{"compound": "AlFe₂Ge", "space_group": "Fm3̄m, No. 225", "method": "r2SCAN meta-GGA", "color coordinate L*": 76, "redness (a*)": -1, "color parameter b*": 5, "chroma C*": 5}
{"compound": "Al₄AuMgGe₂", "space_group": "R3̄m, No. 166", "method": "r2SCAN meta-GGA", "color coordinate L*": 73, "redness (a*)": -2, "color parameter b*": -5, "chroma C*": 5}